Computed values

| Crystal | Symmetry | Case | Method | Remark | Result |
|---|---|---|---|---|---|
| TaFeSi2 | Immm | (110) surface, slab: large | RPBE | - | CO adsorption energy (RPBE) -2.09 eV |
| ZrPd₃ | No. 221 | (001) slab | RPBE | - | CO adsorption energy (RPBE) -1.12 eV |
| BiIn₃Se₂ | No. 139 | (001) slab | RPBE | relaxed again to a volume 10% larger than its try's | CO adsorption energy (RPBE) -0.02 eV; COOH adsorption energy (RPBE) -0.29 eV; E_ads(CO) − E_ads(COOH) (RPBE) 0.27 eV |
| LiCu₃Si | No. 63 | (001) slab | RPBE | - | CO adsorption energy (RPBE) -0.50 eV |